First-principles data

| Crystal | Symmetry | Case | Functional | Remark | Result |
|---|---|---|---|---|---|
| rhombohedral Hg5S3SeTe | No. 160 | ε_biax = -4.5% in the (0001) plane, all other strains zero | PBE+D3 | - | strain energy Es 48.50 meV per atom; direction-averaged in-plane stress σip (positive for tension) -6.718 GPa |
| Zr3HfO8 | P-4m2 | -1.5% biaxial strain in the (110) plane | SevenNet-0 (machine-learned potential) | - | strain energy Es 5.503 meV per atom; direction-averaged in-plane stress σip (positive for tension) -5.155 GPa |
| ideal beta-cristobalite GeO2 | No. 227 | biaxial ε∥ = -2%, (110) plane | AM05 | - | strain energy Es 8.261 meV per atom; direction-averaged in-plane stress σip (positive for tension) -3.084 GPa |
| monoclinic Pt2TeSe3 | No. 10 | ε_biax = +2% in the (001) plane, all other strains zero | r2SCAN+D3(BJ) | - | strain energy Es 12.18 meV per atom; direction-averaged in-plane stress σip (positive for tension) 4.319 GPa |
| monoclinic Si5C3Ge2 | No. 8 | uniaxially strained by +3.6% along [001], zero transverse strain | PET-OMat-S (machine-learned potential) | - | strain energy Es 10.66 meV per atom; uniaxial stress σ (positive in tension) 4.944 GPa |
| rhombohedral InGaScAlO6 | No. 146 | -3% axial strain in the [0001] direction | PBE | - | strain energy Es 7.084 meV per atom; uniaxial stress σ (positive in tension) -6.689 GPa |
| wurtzite CdS | - | shear strain of +6.75% between the [11-20] and [0001] directions | Stillinger-Weber (force field) | - | strain energy Es 13.74 meV per atom; shear stress 2.637 GPa |
| orthorhombic ZrPtSi | No. 62 | ε_biax = +2.25% in the (001) plane, all other strains zero | PBEsol | - | strain energy Es 21.52 meV per atom; direction-averaged in-plane stress σip (positive for tension) 9.053 GPa |
| orthorhombic SnGeSi4 | No. 44 | biaxial ε∥ = -2.25%, (001) plane | PET-OMat-S (machine-learned potential) | - | strain energy Es 9.551 meV per atom; direction-averaged in-plane stress σip (positive for tension) -2.995 GPa |
| monoclinic GeSi3O8 | No. 10 | ε_biax = +2% in the (010) plane, all other strains zero | CHGNet 0.3.0 (machine-learned potential) | - | strain energy Es 9.880 meV per atom; direction-averaged in-plane stress σip (positive for tension) 9.082 GPa |
| orthorhombic BaSrTi2O6 | No. 25 | +1.5% axial strain in the [100] direction | rigid-ion Morse (force field) | doubtful | strain energy Es 1.219 meV per atom; uniaxial stress σ (positive in tension) 2.065 GPa |
| orthorhombic Ba3Ti2ZrO9 | No. 65 | biaxial ε∥ = -1.6%, (001) plane | rigid-ion Morse (force field) | - | strain energy Es 6.888 meV per atom; direction-averaged in-plane stress σip (positive for tension) -5.289 GPa |
| hexagonal FePtNi2 | No. 187 | -1.2% axial strain in the [1-100] direction | MACE-MPA-0 (machine-learned potential) | - | strain energy Es 1.010 meV per atom; uniaxial stress σ (positive in tension) -2.180 GPa |
| monoclinic RbLaHfZrO6 | No. 8 | shear strain of +4.5% between the [010] and [001] directions | SevenNet-l3i5 (machine-learned potential) | - | strain energy Es 6.090 meV per atom; shear stress 3.087 GPa |
| hP12-WB2 | - | biaxial ε∥ = -2.4%, (10-10) plane | PET-OMat-S (machine-learned potential) | - | strain energy Es 25.80 meV per atom; direction-averaged in-plane stress σip (positive for tension) -19.14 GPa |
| cubic AgIn5S8 | No. 216 | ε_biax = +2% in the (001) plane, all other strains zero | PBEsol | - | strain energy Es 7.655 meV per atom; direction-averaged in-plane stress σip (positive for tension) 2.731 GPa |
| α-Si3N4 | - | ε_biax = -3.6% in the (0001) plane, all other strains zero | PBEsol | - | strain energy Es 48.88 meV per atom; direction-averaged in-plane stress σip (positive for tension) -21.91 GPa |
| hexagonal WMoCo6 | No. 187 | biaxial ε∥ = +0.5%, (0001) plane | EAM (force field) | - | strain energy Es 0.664 meV per atom; direction-averaged in-plane stress σip (positive for tension) 1.710 GPa |
| Cr3MnSe4 | P2/m | +3.6% uniaxial strain along [100] | PET-OMat-S (machine-learned potential) | - | strain energy Es 4.208 meV per atom; uniaxial stress σ (positive in tension) 2.057 GPa |
| monoclinic ZrMoO4 | No. 4 | uniaxially strained by +4.5% along [001], zero transverse strain | PBEsol | doubtful | strain energy Es 22.32 meV per atom |
| trigonal CdZnS2 | No. 156 | -3.6% axial strain in the [0001] direction | LDA | - | strain energy Es 8.225 meV per atom; uniaxial stress σ (positive in tension) -3.290 GPa |
| GaBP2 | P-4m2 | -3% biaxial strain in the (001) plane | PBEsol | - | strain energy Es 20.41 meV per atom; direction-averaged in-plane stress σip (positive for tension) -7.378 GPa |
| BaMnO3 | P63mc | +1.5% biaxial strain in the (0001) plane | MACE-MPA-0 (machine-learned potential) | - | strain energy Es 3.607 meV per atom; direction-averaged in-plane stress σip (positive for tension) 2.534 GPa |
| trigonal GeSiO4 | No. 150 | biaxial ε∥ = -0.8%, (0001) plane | PBE | - | strain energy Es 0.632 meV per atom; direction-averaged in-plane stress σip (positive for tension) -0.559 GPa |